r2SCAN run on amorphous In-Zn-O with In:Zn = 2:1, H atom (of a hydroxyl; nearest O at 0.990 and 1.79 Å; its O has Zn at 1.98 Å (which has 4 O), Zn at 2.22 Å (5 O), In at 2.28 Å (6 O)) at interstitial H (charge -1; as a hydroxyl; nearest metals Zn at 2.1 Å, Zn at 2.4 Å, In at 2.7 Å, In at 2.8 Å and In at 2.9 Å) (remark: such values missed their lab check, which had only other elements; a learned potential made the glass; it may ionize in a larger cell; metals trap two of the electrons, and in HSE06 such forms are almost never as stable as charge +1) finished: ²H quadrupole coupling C_Q (eQV_zz/h) = 0.226 MHz, quadrupole asymmetry parameter η = 0.07
LAK on r2SCAN geometries run on amorphous In-Zn oxide (In:Zn = 1:2), H atom (neighbours In at 1.87 Å (which has 4 O), Zn at 1.93 Å (4 O); nearest O at 2.61 and 2.73 Å) at an O vacancy holding two H (charge 0; as two H on metals; the missing O was bonded to 2 In and 2 Zn; nearest metals In at 2.1 Å, Zn at 2.2 Å, Zn at 2.4 Å, In at 2.8 Å and Zn at 3.0 Å) (remark: such values missed their lab check, which had only other elements; a learned potential made the glass; includes a lasting rearrangement of the glass) finished: ²H quadrupole coupling C_Q (eQV_zz/h) = 0.049 MHz, quadrupole asymmetry parameter η = 0.08
r2SCAN run on amorphous multicomponent oxide with In, Ga and Zn cations in a mole ratio of 5:1:6, H atom (of a hydroxyl; nearest O at 1.003 and 1.59 Å; its O has In at 2.14 Å (which has 5 O), In at 2.18 Å (6 O), In at 2.59 Å (6 O)) at interstitial H (charge -1; as a hydroxyl; nearest metals In at 2.6 Å, In at 2.6 Å, In at 2.6 Å, Ga at 2.7 Å and Zn at 2.9 Å) (remark: such values missed their lab check, which had only other elements; a learned potential made the glass; it may ionize in a larger cell; metals trap two of the electrons, and in HSE06 such forms are almost never as stable as charge +1; includes a lasting rearrangement of the glass) finished: ²H quadrupole coupling C_Q (eQV_zz/h) = 0.183 MHz, quadrupole asymmetry parameter η = 0.06
HSE06 on r2SCAN geometries run on amorphous multicomponent oxide with In, Ga and Zn cations in a mole ratio of 1:2:1, H atom (neighbours Zn at 1.54 Å (which has 3 O), Ga at 1.74 Å (4 O); nearest O at 2.28 and 2.45 Å) at an O vacancy with one H 3.9 Å away (charge -1; as H on metal; the missing O was bonded to 2 Ga and 1 Zn; the metals nearest to the vacant site are Ga at 1.3 Å, Ga at 2.1 Å, In at 2.1 Å, Ga at 3.3 Å and Ga at 3.4 Å) (remark: such values missed their lab check, which had only other elements; a learned potential made the glass; metals trap two of the electrons, and in HSE06 such forms are almost never as stable as charge +1) finished: ²H quadrupole coupling C_Q (eQV_zz/h) = 0.089 MHz, quadrupole asymmetry parameter η = 0.35
LAK on r2SCAN geometries run on amorphous multicomponent oxide with In, Ga and Zn cations in a mole ratio of 4:1:1, H atom (neighbours In at 1.98 Å (which has 4 O), In at 2.01 Å (4 O), In at 2.12 Å (4 O); nearest O at 2.39 and 2.67 Å) at an O vacancy holding one H (charge -1; as H on metal; the missing O was bonded to 4 In; nearest metals In at 1.8 Å, In at 2.1 Å, In at 2.5 Å, In at 2.5 Å and Ga at 3.4 Å) (remark: such values missed their lab check, which had only other elements; a learned potential made the glass; it may ionize in a larger cell; metals trap two of the electrons, and in HSE06 such forms are almost never as stable as charge +1) finished: ²H quadrupole coupling C_Q (eQV_zz/h) = -0.036 MHz, quadrupole asymmetry parameter η = 0.44
HSE06 on r2SCAN geometries run on amorphous In-Ga-O with In:Ga = 1:2, H atom (neighbours In at 1.86 Å (which has 4 O), In at 1.97 Å (5 O); nearest O at 2.58 and 2.58 Å) at interstitial H (charge -1; as H on metal; nearest metals In at 1.9 Å, In at 2.0 Å, Ga at 3.2 Å, Ga at 3.2 Å and In at 3.5 Å) (remark: such values missed their lab check, which had only other elements; a learned potential made the glass; usually not the lowest form at this charge; includes a lasting rearrangement of the glass) finished: ²H quadrupole coupling C_Q (eQV_zz/h) = 0.042 MHz, quadrupole asymmetry parameter η = 0.54
HSE06 on r2SCAN geometries run on amorphous Ga-Zn-O with Ga:Zn = 1:5, H atom (neighbours Zn at 1.56 Å (which has 3 O); nearest O at 2.68 and 2.76 Å) at interstitial H (charge -1; as H on metal; nearest metals Zn at 1.6 Å, Ga at 2.6 Å, Zn at 2.7 Å, Zn at 3.0 Å and Ga at 3.0 Å) (remark: such values missed their lab check, which had only other elements; a learned potential made the glass; usually not the lowest form at this charge; includes a lasting rearrangement of the glass) finished: ²H quadrupole coupling C_Q (eQV_zz/h) = 0.066 MHz, quadrupole asymmetry parameter η = 0.07
LAK on r2SCAN geometries run on amorphous In-Zn-O with In:Zn = 1:1, H atom (neighbours Zn at 1.60 Å (which has 3 O), In at 2.02 Å (5 O); nearest O at 2.38 and 2.69 Å) at interstitial H (charge -1; as H on metal; nearest metals Zn at 1.6 Å, In at 2.0 Å, Zn at 2.4 Å, Zn at 2.7 Å and Zn at 3.1 Å) (remark: such values missed their lab check, which had only other elements; a learned potential made the glass; usually not the lowest form at this charge; includes a lasting rearrangement of the glass) finished: ²H quadrupole coupling C_Q (eQV_zz/h) = 0.060 MHz, quadrupole asymmetry parameter η = 0.26
HSE06 on r2SCAN geometries run on amorphous multicomponent oxide with In, Ga and Zn cations in a mole ratio of 3:2:1, H atom (neighbours In at 1.77 Å (which has 5 O), Ga at 1.87 Å (4 O); nearest O at 2.42 and 2.43 Å; H at 2.13 Å) at an O vacancy holding two H (charge 0; as two H on metals; the missing O was bonded to 3 In and 1 Ga; nearest metals In at 2.1 Å, Ga at 2.2 Å, In at 2.4 Å, In at 2.4 Å and Ga at 3.7 Å) (remark: such values missed their lab check, which had only other elements; a learned potential made the glass) finished: ²H quadrupole coupling C_Q (eQV_zz/h) = 0.076 MHz, quadrupole asymmetry parameter η = 0.11